DFT results

At the HISS level, Si interstitial defect near the interface between SiO₂ and the underlying Si₃N₄ (2.4 Å from interface 1 inside amorphous Si₃N₄, coordinated by 2 N + 1 O + 1 Si in the +2 charge state and by 2 N + 1 Si in the -2 state) (remark: one site in one model; includes a wider rearrangement of the stack; the defect moves or rebonds away from this site; its depth differs with its charge; the same calculation in HSE06 missed its lab check) shows a transition level above valence band of amorphous Si3N4 (0/-2) of 3.92 eV.